Computed values

OFR2 predicts that BiSbSSeTe (C2/m) (remark: doubtful: it includes the strain energy of another functional's geometry) has a ΔH_mix relative to Sb2SSeTe (C2/m) and Bi2SSeTe (C2/m) of -6.066 meV per atom. r²SCAN+D3(BJ) gives Bi3SbS2Se2Te2 (Cm) a ΔH_mix relative to Sb2SSeTe (C2/m) and Bi2SSeTe (C2/m) of -3.108 meV per atom.